{"formula": "ordered Ga0.625Al0.375Sb", "sg": "Cm, no. 8", "xc": "r²SCAN", "cell parameter a [angstrom]": 15.07, "b [angstrom]": 8.701, "cell parameter along the c axis [angstrom]": 7.526, "lattice parameter β (conventional cell) [°]": 109.5}
{"formula": "MgO3Zn2", "sg": "Cc, no. 9", "case": "substitutional N impurity at the O site (site 1 of 3), site fraction 1/18", "xc": "r²SCAN", "cell parameter a [angstrom]": 5.556, "b [angstrom]": 9.690, "cell parameter along the c axis [angstrom]": 5.609, "mean dopant-site bond length (CN = 4) [angstrom]": 1.991, "relative change in volume per atom [%]": 0.358}
{"formula": "Mg4CuGa", "sg": "I422", "case": "Ag substituting for Mg, 1 in 16", "xc": "r²SCAN", "cell parameter a [angstrom]": 6.604, "cell parameter along the c axis [angstrom]": 5.118, "mean dopant-site bond length (CN = 15) [angstrom]": 3.152, "relative change in volume per atom [%]": -1.428}
{"formula": "GeMn2", "sg": "P63/mmc, no. 194", "case": "substitutional Ga impurity at the Mn site (11-fold site), site fraction 1/24", "xc": "r²SCAN", "cell parameter a [angstrom]": 4.260, "cell parameter along the c axis [angstrom]": 5.323, "mean dopant-site bond length (CN = 11) [angstrom]": 2.692, "relative change in volume per atom [%]": 1.317}
{"formula": "C4HfTa2W", "sg": "R3m, no. 160", "case": "substitutional Zr impurity at the Ta site (site 3 of 4), dopant: Zr, 25%", "xc": "r²SCAN", "cell parameter a [angstrom]": 3.184, "cell parameter along the c axis [angstrom]": 62.37, "mean dopant-site bond length (CN = 6) [angstrom]": 2.322, "relative change in volume per atom [%]": 1.929}
{"formula": "Na2P2Th", "sg": "P-3m1, no. 164", "case": "substitutional As impurity at the P site, site fraction 1/18", "xc": "r²SCAN", "cell parameter a [angstrom]": 4.391, "cell parameter along the c axis [angstrom]": 7.393, "mean dopant-site bond length (CN = 7) [angstrom]": 2.950, "relative change in volume per atom [%]": 0.451}
{"formula": "Se5TaTe3W3", "sg": "Pm, no. 6", "xc": "r²SCAN+rVV10", "cell parameter a [angstrom]": 5.928, "b [angstrom]": 3.427, "cell parameter along the c axis [angstrom]": 13.53}
{"formula": "Hf3N7Zr4", "sg": "C2/m, no. 12", "xc": "r²SCAN", "cell parameter a [angstrom]": 5.585, "b [angstrom]": 3.225, "cell parameter along the c axis [angstrom]": 18.54}
{"formula": "InAl4P4Sb", "sg": "R3m", "xc": "r²SCAN", "cell parameter a [angstrom]": 4.028, "cell parameter along the c axis [angstrom]": 49.43}
{"formula": "B2CoO6Sn", "sg": "R-3, no. 148", "case": "substitutional P impurity at the O site, site fraction 1/18", "xc": "r²SCAN", "cell parameter a [angstrom]": 4.782, "cell parameter along the c axis [angstrom]": 15.14, "mean shortest interatomic distance from the doping site [angstrom]": 1.856, "relative change in volume per atom [%]": 4.406}
{"formula": "Cu7Pt5", "sg": "P3m1, no. 156", "case": "substitutional Ga impurity at the Pt site (site 2 of 5), dopant: Ga, 20%", "xc": "r²SCAN", "cell parameter a [angstrom]": 2.693, "cell parameter along the c axis [angstrom]": 25.38, "mean dopant-site bond length (CN = 12) [angstrom]": 2.636, "relative change in volume per atom [%]": -0.407}
{"formula": "GeMo5Nb6", "sg": "C2/m, no. 12", "xc": "r²SCAN", "cell parameter a [angstrom]": 7.903, "b [angstrom]": 13.64, "cell parameter along the c axis [angstrom]": 4.538}
{"formula": "HfPt2S2Se4", "sg": "P3m1, no. 156", "case": "substitutional Cl impurity at the S site (next to 3 Hf), site fraction 1/8", "xc": "r²SCAN+D3(BJ)", "cell parameter a [angstrom]": 3.668, "cell parameter along the c axis [angstrom]": 16.89, "mean dopant-site bond length (CN = 3) [angstrom]": 2.660, "relative change in volume per atom [%]": 0.054}
{"formula": "Hf2ZrSnSe8", "sg": "P3m1", "xc": "r²SCAN+D3(BJ)", "cell parameter a [angstrom]": 3.783, "cell parameter along the c axis [angstrom]": 24.81}
{"formula": "post-perovskite calcium ruthenium trioxide", "case": "substitutional Pt impurity at the Ru site, site fraction 1/6", "xc": "r²SCAN", "cell parameter a [angstrom]": 3.143, "b [angstrom]": 9.730, "cell parameter along the c axis [angstrom]": 7.273, "mean dopant-site bond length (CN = 6) [angstrom]": 2.030, "relative change in volume per atom [%]": 0.545}
{"formula": "C3Sc4", "sg": "I-43d, no. 220", "case": "substitutional Au impurity at the Sc site, site fraction 1/16", "xc": "r²SCAN", "cell parameter a [angstrom]": 7.194, "mean dopant-site bond length (CN = 3) [angstrom]": 2.225, "relative change in volume per atom [%]": -0.501}